DFT results

HSE predicts that GaGeSe (space group R-3m) has an electron Fermi-surface complexity factor calculated with the HSE06 hybrid functional of 0.9, an effective mass m* of electrons along the axis of smallest mass from the HSE06 hybrid functional of 0.12 m_0, a maximum eigenvalue of the electron effective mass tensor at the HSE06 level of 0.13 m_0, a smallest HSE06 direct gap between the first and second conduction bands near the band edge of 1.02 eV, an assured HSE06 conduction-band complexity factor of 0.9 and an assured HSE06 electron DOS effective mass of 0.12 m_0.
HSE predicts that half-Heusler TiNiGe (space group F-43m) has an electron Fermi-surface complexity factor calculated with the HSE06 hybrid functional of 4.3, an effective mass m* of electrons along the axis of smallest mass from the HSE06 hybrid functional of 0.68 m_0, a maximum eigenvalue of the electron effective mass tensor at the HSE06 level of 0.68 m_0, a smallest HSE06 direct gap between the first and second conduction bands near the band edge of 1.03 eV, an assured HSE06 conduction-band complexity factor of 4.3 and an assured HSE06 electron DOS effective mass of 1.79 m_0.
HSE predicts that ZnGa4ON4 (space group P3m1) has an electron Fermi-surface complexity factor calculated with the HSE06 hybrid functional of 0.9, an effective mass m* of electrons along the axis of smallest mass from the HSE06 hybrid functional of 0.27 m_0, a maximum eigenvalue of the electron effective mass tensor at the HSE06 level of 0.52 m_0, a smallest HSE06 direct gap between the first and second conduction bands near the band edge of 0.70 eV, an assured HSE06 conduction-band complexity factor of 0.9 and an assured HSE06 electron DOS effective mass of 0.30 m_0.
HSE predicts that ZnInPS (space group R3m) has an electron Fermi-surface complexity factor calculated with the HSE06 hybrid functional of 0.9, an effective mass m* of electrons along the axis of smallest mass from the HSE06 hybrid functional of 0.16 m_0, a maximum eigenvalue of the electron effective mass tensor at the HSE06 level of 0.17 m_0, a smallest HSE06 direct gap between the first and second conduction bands near the band edge of 1.19 eV, an assured HSE06 conduction-band complexity factor of 0.9 and an assured HSE06 electron DOS effective mass of 0.16 m_0.
HSE predicts that ZnAl4P4S (space group P3m1) has an electron Fermi-surface complexity factor calculated with the HSE06 hybrid functional of 8.2, an effective mass m* of electrons along the axis of smallest mass from the HSE06 hybrid functional of 0.26 m_0, a smallest HSE06 direct gap between the first and second conduction bands near the band edge of 0.28 eV, an assured HSE06 conduction-band complexity factor of 8.2, an assured HSE06 electron DOS effective mass of 1.58 m_0 and a smallest vertical energy difference, up to 5 eV, between the electron band and the next band near the conduction band edge in HSE06 of 0.28 eV.
HSE gives BeAlSnP3 (space group Imm2) an electron Fermi-surface complexity factor calculated with the HSE06 hybrid functional of 2.7, an effective mass m* of electrons along the axis of smallest mass from the HSE06 hybrid functional of 0.27 m_0, a maximum eigenvalue of the electron effective mass tensor at the HSE06 level of 0.44 m_0, a smallest HSE06 direct gap between the first and second conduction bands near the band edge of 0.26 eV, an assured HSE06 conduction-band complexity factor of 2.7 and an assured HSE06 electron DOS effective mass of 0.69 m_0.
HSE predicts that ZnSi2As2 (space group I41/amd) has an electron Fermi-surface complexity factor calculated with the HSE06 hybrid functional of 0.8, an effective mass m* of electrons along the axis of smallest mass from the HSE06 hybrid functional of 0.12 m_0, a maximum eigenvalue of the electron effective mass tensor at the HSE06 level of 0.23 m_0, a smallest HSE06 direct gap between the first and second conduction bands near the band edge of 0.21 eV, an assured HSE06 conduction-band complexity factor of 0.8 and an assured HSE06 electron DOS effective mass of 0.12 m_0.
HSE predicts that InGaS2 (space group P6_3mc) has an electron Fermi-surface complexity factor calculated with the HSE06 hybrid functional of 0.9, an effective mass m* of electrons along the axis of smallest mass from the HSE06 hybrid functional of 0.20 m_0, a maximum eigenvalue of the electron effective mass tensor at the HSE06 level of 0.24 m_0, a smallest HSE06 direct gap between the first and second conduction bands near the band edge of 0.51 eV, an assured HSE06 conduction-band complexity factor of 0.9 and an assured HSE06 electron DOS effective mass of 0.20 m_0.
HSE gives AlSi4C4N (space group Pmn2_1) an electron Fermi-surface complexity factor calculated with the HSE06 hybrid functional of 2.4, an effective mass m* of electrons along the axis of smallest mass from the HSE06 hybrid functional of 0.27 m_0, a maximum eigenvalue of the electron effective mass tensor at the HSE06 level of 0.48 m_0, a smallest HSE06 direct gap between the first and second conduction bands near the band edge of 0.00 eV, an assured HSE06 conduction-band complexity factor of 1.3 and an assured HSE06 electron DOS effective mass of 0.36 m_0.
HSE gives Bi2O3 (space group I-43d) an electron Fermi-surface complexity factor calculated with the HSE06 hybrid functional of 2.9, an effective mass m* of electrons along the axis of smallest mass from the HSE06 hybrid functional of 4.33 m_0, a maximum eigenvalue of the electron effective mass tensor at the HSE06 level of 4.33 m_0, a smallest HSE06 direct gap between the first and second conduction bands near the band edge of 0.01 eV, an assured HSE06 conduction-band complexity factor of 2.9 and an assured HSE06 electron DOS effective mass of 8.87 m_0.
HSE gives PtSiS (space group P2_13) an electron Fermi-surface complexity factor calculated with the HSE06 hybrid functional of 9.2, an effective mass m* of electrons along the axis of smallest mass from the HSE06 hybrid functional of 1.40 m_0, a maximum eigenvalue of the electron effective mass tensor at the HSE06 level of 1.40 m_0, a smallest HSE06 direct gap between the first and second conduction bands near the band edge of 0.12 eV, an assured HSE06 conduction-band complexity factor of 9.2 and an assured HSE06 electron DOS effective mass of 6.17 m_0.
HSE gives Th3N4 (space group I-43d) an electron Fermi-surface complexity factor calculated with the HSE06 hybrid functional of 2, an effective mass m* of electrons along the axis of smallest mass from the HSE06 hybrid functional of 0.63 m_0, a maximum eigenvalue of the electron effective mass tensor at the HSE06 level of 0.63 m_0, a smallest HSE06 direct gap between the first and second conduction bands near the band edge of 0.00 eV, an assured HSE06 conduction-band complexity factor of 2 and an assured HSE06 electron DOS effective mass of 0.99 m_0.